Simulation summary

tetragonal BaTiO3 in P4mm (+2.4% uniaxial strain along [110]) was studied in PBEsol, where its lattice constant a equals 4.002 Å, its lattice constant c equals 3.987 Å, its density equals 6.064 g/cm³, its mean distance to the nearest neighbour equals 2.103 Å and its mean transverse strain equals -0.728 %. Experimentally, unstrained BaTiO3 (P4mm) has a density of 5.9 g/cm³ (single crystal, given as specific gravity). Experimentally, unstrained BaTiO3 (tetragonal perovskite (E2_1), P4mm) has a = 4, c = 4.03 Å.

Ga2SeS in Cm (-3% uniaxial strain along [100]) was studied in HSE06+D3, where its lattice constant a equals 9.642 Å, its lattice constant b equals 3.700 Å, its lattice constant c equals 5.823 Å, its density equals 4.142 g/cm³, its mean distance to the nearest neighbour equals 2.376 Å and its shortest distance from S to its first shell of neighbours equals 2.347 Å.